Compound  System  Theory  Remark  ¹⁷O quadrupole coupling C_Q (eQV_zz/h) [MHz]
amorphous InGaZnO4 of low density (5.24 g/cm³)  O atom (bonded to 2 Ga and 1 Zn at 1.80 to 2.14 Å), defect-free, quenched sample 6  LAK on r²SCAN geometries  such values missed their lab check; a learned potential made the glass  -3.64